At the GGA-PBEsol level, Hf6CN5 [P-3m1] (remark: doubtful: it includes the strain energy of another functional's geometry) shows a formation energy of -1.76 eV atom⁻¹.